At the DD-PBE0 on HSE06 geometries level, B on Si's site next to S on Si's site in diamond cubic Si (space group Fd-3m) (charge 0, spin 1/2, about C3v symmetry, nucleus: Si with 4 Si at 2.35 to 2.36 Å, 5.58 Å from the atom with the most spin, mean of 3 alike) (remark: probably depends on the cell's size; the isotropic part lacks core polarization) shows an isotropic part of the ²⁹Si hyperfine tensor of -24.4 MHz and an axial spin-dipolar term b of the ²⁹Si A-tensor (A∥ = a_iso + 2b) of -0.89 MHz.

According to DD-PBE0 on HSE06 geometries, a carbon–silicon divacancy in 4H-SiC (4H polytype, charge -1, spin 1/2, on the quasi-cubic site of C and the quasi-cubic site of Si, about Cs symmetry, nucleus: Si with 4 C at 1.78 to 1.91 Å, 3.69 Å from the atom with the most spin, mean of 2 alike) (remark: the isotropic part lacks core polarization) has an isotropic part of the ²⁹Si hyperfine tensor of 5.21 MHz and an axial spin-dipolar term b of the ²⁹Si A-tensor (A∥ = a_iso + 2b) of -0.24 MHz.